{"formula": "orthorhombic HfTi8", "sg": "Amm2, no. 38", "case": "-1% (001) biaxial strain", "xc": "PET-MAD-S 1.6 (machine-learned potential)", "E_strained − E_unstrained [meV atom⁻¹]": 2.302, "half-trace of the in-plane stress tensor (compression negative) [GPa]": -2.109}
{"formula": "Y2GaAl3N6", "sg": "Cm", "xc": "GGA-PBE", "remark": "doubtful: it includes the strain energy of another functional's geometry", "formation energy per atom [eV per atom]": -1.09}
{"formula": "trigonal CMoNTi", "sg": "P3m1, no. 156", "case": "-3.6% (10-10) biaxial strain", "xc": "PET-OMAD-S (machine-learned potential)", "mean atomic volume [Å³ per atom]": 9.5}
{"formula": "monoclinic GeN4Si2", "sg": "Pm, no. 6", "case": "[100] axis strained uniaxially by -3%", "xc": "GGA-PBEsol", "harmonic average of the effective mass of holes over crystal directions [m_0]": 1.162, "E_strained − E_unstrained [meV atom⁻¹]": 7.988, "uniaxial normal stress (compression negative) [GPa]": -7.357}
{"formula": "monoclinic ordered In0.5Ga0.5N", "sg": "Cm, no. 8", "case": "-1.2% (010) biaxial strain", "xc": "GGA-PBEsol", "E_strained − E_unstrained [meV atom⁻¹]": 3.819, "half-trace of the in-plane stress tensor (compression negative) [GPa]": -3.531}
{"formula": "tetragonal AlCu", "sg": "P4/mmm, no. 123", "xc": "r²SCAN", "density of states within about 0.2 eV of the Fermi energy [states/eV per atom]": 0.283, "mean carrier speed at the Fermi energy [10⁵ m/s]": 9.451}
{"formula": "Ag2CuSn", "sg": "Pmm2", "xc": "GGA-PBEsol", "density of states within about 0.2 eV of the Fermi energy [states/eV per atom]": 0.267}
{"formula": "trigonal GaGe2SbTe5", "sg": "P3m1, no. 156", "xc": "WC", "density of states within about 0.2 eV of the Fermi energy [states/eV per atom]": 0.299}
{"formula": "orthorhombic ordered Sn0.5Ge0.5O2", "sg": "Pmn2_1, no. 31", "case": "-1.6% (001) biaxial strain", "xc": "rigid-ion Morse (force field)", "E_strained − E_unstrained [meV atom⁻¹]": 6.901, "half-trace of the in-plane stress tensor (compression negative) [GPa]": -6.584}
{"formula": "tetragonal O4Sn3Zn", "sg": "P4mm, no. 99", "xc": "HSE06@PBE", "computed energy gap [eV]": 1.88}
{"formula": "K2TaNbO6", "sg": "P4/mmm", "xc": "MACE-MPA-0 (machine-learned potential)", "mean atomic volume [Å³ per atom]": 13.2}
{"formula": "orthorhombic Li12Mn4O11S", "sg": "Amm2, no. 38", "case": "+2% (010) biaxial strain", "xc": "GGA-PBEsol", "remark": "not the ground state", "largest atomic spin magnetic moment [μ_B]": 2.908, "E_strained − E_unstrained [meV atom⁻¹]": 3.920, "half-trace of the in-plane stress tensor (compression negative) [GPa]": 2.951}